Computed values

Ni2In-type CaH2 (P63/mmc), started as P63/mmc by HSE12 (remark: doubtful: it includes the strain energy of another functional's geometry) -> energy relative to the Pnma structure 62.87 meV/atom
hafnium silicide HfSi (Fm-3m, no. 225) by HSE06 (remark: doubtful: it includes the strain energy of another functional's geometry) -> energy relative to the Pnma structure 274.6 meV/atom
cubic ZrO2 by r2SCAN+D3(BJ) -> energy relative to the Pnma structure -21.64 meV/atom
tungsten phosphide WP (P-6m2, no. 187) by LDA (remark: doubtful: it includes the strain energy of another functional's geometry) -> energy relative to the Pnma structure -32.00 meV/atom
silver thallium telluride AgTlTe (P-6m2, no. 187) by r²SCAN -> energy relative to the Pnma structure 26.61 meV/atom
yttrium scandium oxide YScO3 (Imma, no. 74) by HSE06 (remark: doubtful: it includes the strain energy of another functional's geometry) -> energy relative to the Pnma structure 66.35 meV/atom